DFT results

| Crystal | System | Theory | Remark | Result |
|---|---|---|---|---|
| atomic H adsorbed on β-Si3N4(0001) with 6.0 F and 6.0 NH per nm² | surface coverage 0.67 /nm² | HSE06-D3//r²SCAN+rVV10 | not checked against measurements | adsorption energy (negative if bound) -0.04 eV; adsorption energy (against half a free H2 molecule) 2.22 eV |
| diamond (carbon) | Pt interstitial defect (Ptᵢ) | G0W0 from r²SCAN + r²SCAN relaxation energies | a lower state may be missing; spin-orbit coupling matters here, and is left out; less sure for a partly filled d or f shell; a charge may not be stable; the host's gap may be too narrow; not converged with the cell's size; a doubtful quasiparticle; not checked against measurements | transition level above valence band (-1/-2) 5.41 eV |
| gas-phase dissociation BMe2(OH) → BMe2 + OH | - | ωB97M-V//ωB97X-D3(BJ) | not checked against measurements | bond dissociation energy at 0 K 6.43 eV |
| the gas-phase reaction PCl2(OtBu) → PCl2 + OtBu | - | PBE0-D3(BJ) | not checked against measurements | bond dissociation enthalpy at 298 K 339.0 kJ/mol; reaction entropy at 298 K and 1 bar 188 J/(mol K) |
| simulation model 2 of a non-crystalline SiO₂ layer over non-crystalline InGaZnO₄ | O atom (bonded to 2 Si at 1.59 to 1.62 Å with an angle of 133°; 4.9 Å from the defect's centre; 4.7 Å into the amorphous SiO2 from the interface) at an O vacancy (charge 0; 4.4 Å into the amorphous SiO2 from the interface) in a stack | hybrid DFT (HSE06) | one small model of the interface | intrinsic-atomic-orbital (IAO) charge of O (ground state) -0.93 e |
| amorphous SiO2 with 4.1 OH per nm² | reaction O-H* + MoCl5 → O-MoCl4* + HCl at a full inhibitor layer of HCOOH (bound by HCOOH + OH* → CHO2* + H2O; 4.1 per nm²), less one molecule per cell,, 1.45 nm² cell, gas at 10 Pa | transition-state theory on r²SCAN+rVV10 | not checked against measurements; one patch of a glass that a learned potential made; the slab has a lower form; with estimated vibrations | log10 of the prefactor of the reaction from the adsorbed state in s⁻¹ (400 °C) 13.2; log10 of the rate constant of the reaction from the adsorbed state in s⁻¹ (400 °C) 0.5 |
| a-InGaZnO₄ (cooling rate 270 K/ps) | O atom (bonded to 2 In and 2 Zn; 3.12 Å from the defect) at an O vacancy (charge 0; the missing O was bonded to 1 In and 2 Zn; nearest metals Zn at 1.4 Å, In at 1.7 Å, Zn at 1.8 Å, In at 3.2 Å and Zn at 3.5 Å) | DFT (r2SCAN) | such values missed their lab check; a learned potential made the glass; the structure isn't a minimum in HSE06 | quadrupole coupling C_Q of ¹⁷O 3.23 MHz; field-gradient asymmetry η 0.57 |
| amorphous HfO₂ with 6.7 OH/nm² | reaction O-H* + Hf(NMe2)4 → O-Hf(NMe2)3* + HNMe2 (Hf(NMe2)4 = tetrakis(dimethylamido)hafnium) at a full inhibitor layer of trichloro(propyl)silane (bound by Si(nPr)Cl3 + H* → SiC3H7Cl2* + HCl; 2.5 per nm²), supercell area of 1.19 nm² | HSE06-D3(BJ)//r²SCAN+rVV10 | not checked against measurements; a surface atom is drawn up, over an unknown barrier; one patch of a glass that a learned potential made; other bonds change too; the separated products may be too high | reaction energy (from the separated reactants to the separated products) -1.47 eV |
| perovskite CaTiO3 with 3 Y for Ca and 3 Al for Ti in 8 formula units | one quasi-random cell, stress-free, space group P1, pseudocubic axes a ≤ b ≤ c | DFT (PBEsol) | the same calculation in PBEsol on the r2SCAN+rVV10 structure missed its lab check | optical permittivity along a 5.31; optical permittivity along b 5.37; optical permittivity along c 5.25 |
| Rh on W's site in free-standing monolayer 2H-WS2 | - | hybrid DFT (HSE06) | such values missed their lab check | transition level above valence band (0/-1) 1.61 eV; transition level below conduction band (0/-1) 0.75 eV; transition level relative to the vacuum level (0/-1) -4.50 eV; transition level above valence band (-1/-2) 2.81 eV; transition level below conduction band (-1/-2) -0.45 eV; transition level relative to the vacuum level (-1/-2) -3.30 eV |
| e + TiCl₃(NC₄H₈) → Cl + TiCl₂(NC₄H₈)+ + 2e (dissociative ionization, gas phase) | ligand: pyrrolidino | PBE0-D3(BJ)//ωB97X-D3(BJ) | not checked against measurements | thermochemical threshold energy at 0 K 11.54 eV |
| monoclinic zirconium(IV) oxide | Zr-site W (W_Zr), lowest-energy configuration for each charge state | DFT (r2SCAN) | the supercell may bias an open shell's anisotropy; not checked against measurements | lowest principal value of the elastic dipole (positive if it expands the crystal) (charge 0) -5.9 eV; middle principal value of the elastic dipole (positive if it expands the crystal) (charge 0) -5.4 eV; highest principal value of the elastic dipole (positive if it expands the crystal) (charge 0) -2.3 eV |
| on Mo(111), the step Mo(cyclo-CCHCHCHCHCH)(C₆H₆)(a) → Mo(C₆H₆)(a) + cyclo-CCHCHCHCHCH(a) | - | r²SCAN+rVV10//rev-vdW-DF2 | the same calculation in rev-vdW-DF2 missed its lab check | activation barrier from the adsorbed reactant 0.11 eV |
| aqueous Si–N hydrolysis assisted by H₃PO₄ at the SiH-NH corner site of a Si₄(NH)₆ cage cluster model of silicon nitride with the remaining corners capped by H | 3 additional explicit H₂O, etchant at 1 mol L⁻¹, associative reaction path | LC-ωPBE-D3(BJ)/SMD//B3LYP-D4 | this method missed its lab check; in ωB97M-V/SMD it lies below a neighboring minimum, so is no barrier from that side | Gibbs energy of the second transition state relative to the separated reactants (Si-N breaks and H transfer, 25 °C) -27.9 kJ/mol |
| orthorhombic antipolar HfO₂ (space group No. 61, Pbca) containing dysprosium on 12.5% of its cation sites and charge-balancing oxygen vacancies on 3.12% of its O sites | zero stress, one Hf₂₈Dy₄O₆₂ special quasirandom structure (SQS) | DFT (r2SCAN) | not checked against measurements | shortest edge of the pseudocubic cell 5.058 Å; middle edge of the pseudocubic cell 5.126 Å; longest edge of the pseudocubic cell 5.258 Å |
| gaseous Fe(O2CH) | name: (formato)iron | binary-encounter-Bethe (BEB) theory on Hartree-Fock orbitals with an ωB97M-V threshold | not checked against measurements; Hartree-Fock's electronic state may differ from DFT's; a ground state's spin is unsure | electron-impact ionization rate coefficient (Maxwellian electrons, kT = 2 eV) 4.9e-16 m³/s; electron-impact ionization rate coefficient (Maxwellian electrons, kT = 3 eV) 2.5e-15 m³/s; electron-impact ionization rate coefficient (Maxwellian electrons, kT = 5 eV) 1.2e-14 m³/s; electron-impact ionization rate coefficient (Maxwellian electrons, kT = 10 eV) 5.2e-14 m³/s |
| one nickel atom on free-standing monolayer 1H-TaS₂ with one tantalum vacancy | - | RPBE on rev-vdW-DF2 geometries | the same calculation in r2SCAN+rVV10 missed its lab check | binding energy (at its deepest site, against the free atom, positive if bound) 6.70 eV; energy relative to the free atom (at the transition state for passing through) -6.32 eV; energy relative to an adatom on the pristine sheet (at its deepest site) -3.25 eV; energy relative to an adatom on the pristine sheet (at the transition state for passing through) -2.87 eV |
| S_Al substitution at the Σ3 (112)[11̄0] STGB in CsCl-type NiAl | boundary loaded with 1.24 solute atoms per nm² | LAK + Landauer transport | the same calculation in r2SCAN missed its lab check on pure metals' clean boundaries; may not be converged | specific resistance added to the clean boundary's 0.176 fΩ m²; specific resistance 0.482 fΩ m²; mean electron reflection probability 33.5 %; Landauer conductance per area 0.6950 ×10¹⁵ S/m² |
| AlH2F adsorbed on Al/Co-terminated CoAl(110) | - | detailed balance with unit sticking on rev-vdW-DF2 | this method missed its lab check on binding energies | log10 of the desorption rate constant in s⁻¹ (200 °C) -20.0; log10 of the desorption rate constant in s⁻¹ (300 °C) -13.8; log10 of the desorption rate constant in s⁻¹ (400 °C) -9.4 |
| reactant complex of the gas-phase abstraction Ru(C2H5)Cp(CO)2 + OH → Ru(C2H4)Cp(CO)2 + H2O | 2S+1 = 2 | r²SCAN-D4//ωB97X-D3(BJ) | not checked against measurements | enthalpy at 298 K relative to the separated reactants -16.6 kJ/mol |
| gaseous CS2 | name: carbon disulfide | r²SCAN-D4//ωB97X-D3(BJ) | not checked against measurements | adiabatic electron affinity 0.47 eV; anion vertical detachment energy 1.28 eV |
| single N_Si defect 4.5 Å beneath the Si-terminated IrSi(011) surface | indexed with b < a < c, N off-site after relaxation | rev-vdW-DF2 | this method missed its lab check on pure metals | substitution energy (N taken from gaseous NH3 minus 3/2 H2, Si returned to solid Si) 5.09 eV |
| one H atom captured in an O vacancy in a-InGaZnO_x (In:Ga:Zn = 3:2:1) | - | HSE06 (relaxed in HSE06) | a learned potential made the glass; not checked against measurements; in r2SCAN it would probably ionise first at some sites | standard deviation over sites of the lowest single-hop barrier (charge +1, from H on metal to a hydroxyl) 0.47 eV; standard deviation over sites of the lowest single-hop barrier (charge +1, H moves among the metals) 0.69 eV |
| the reaction AlHBr2* → AlHBr* + Br* on Al-terminated γ-TiAl(110) | - | rev-vdW-DF2 | this method missed its lab check | activation barrier from the adsorbed reactant 0.32 eV; energy of the transition state relative to the gas-phase reactant -1.78 eV |
| Si (Fd-3m) with N on 0.781% of the Si sites (3.9×10²⁰ cm⁻³) | periodic array of neutral dopants, at the undoped r2SCAN lattice, site symmetry 3m, no spin-orbit coupling | DFT (r2SCAN) | not checked against measurements; another form is close in energy, and other methods may prefer it; one dopant per cell can't show mixed charge states | number of free carriers per dopant in the host's bands 0.00 |
| Ni in place of one Si atom 3.1 Å below the Si-terminated C54-TiSi2(111) surface | axes a < b < c | rev-vdW-DF2 | the clean surface is partly reconstructed; run without spin, though it may be magnetic | height of Ni above the clean surface's top atoms -3.15 Å; displacement of Ni from the lattice site 0.05 Å; distance from Ni to the nearest Si 2.40 Å; distance from Ni to the nearest Ti 2.63 Å; Bader charge of Ni -0.57 e; largest displacement of a host atom 0.41 Å |
| reaction Rh(cod)(Cp)* → Rh(cod)* + (Cp)* on Rh(111) precovered with 5.1 O per nm² | 1.57 nm² cell, cod: 1,5-cyclooctadiene | harmonic transition-state theory on RPBE//rev-vdW-DF2 | any barrier to entering the layer is left out; the saddle is mainly another motion than the bond's breaking; may be too fast, as any rise to the separated fragments isn't counted | log10 of the reaction probability per collision from the gas (300 °C, if the layer doesn't block it) -13.9 |
| amorphous TiO₂ with 4.1 OH/nm² | MoO2Cl2 adsorbed on a full inhibitor layer of trimethoxy(propyl)silane (bound by Si(nPr)(OMe)3 + H* → SiC5H13O2* + CH4O; 2.0 per nm²), less one molecule per cell,, supercell area of 1.46 nm² | r²SCAN+rVV10 | not checked against measurements; one patch of a glass that a learned potential made | molecular adsorption energy (negative if bound) -1.25 eV |
| HfO₂ in the monoclinic P21/c structure, Si content 3.12% of cation sites, uncompensated oxygen-vacancy content 3.12% of oxygen sites | zero stress, one Hf₃₁SiO₆₂ special quasirandom structure (SQS) | DFT (PBEsol) | not checked against measurements | shortest edge of the pseudocubic cell 5.109 Å; middle edge of the pseudocubic cell 5.149 Å; longest edge of the pseudocubic cell 5.284 Å |
| gaseous TeO | name: tellurium monoxide | ωB97M-V without VV10//ωB97X-D3(BJ) | not checked against measurements | mean static electronic polarizability 6.03 Å³ |
| an isolated pair of neutral As and Ru atoms | lowest electronic state found, relative to the separate atoms | scalar-relativistic LDA | not checked against measurements | interaction energy (0.7 Å apart) 661.5 eV; interaction energy (0.8 Å apart) 403.4 eV; interaction energy (0.9 Å apart) 252.7 eV; interaction energy (1 Å apart) 158.7 eV; interaction energy (1.1 Å apart) 98.11 eV; interaction energy (1.2 Å apart) 59.23 eV |
| SiFN(CH₃)₂* → N(CH₃)₂* + SiF* on Si-terminated PtSi(011) (b < a < c) | - | r²SCAN+rVV10//rev-vdW-DF2 | the same calculation in rev-vdW-DF2 missed its lab check | activation barrier from the adsorbed reactant 0.68 eV |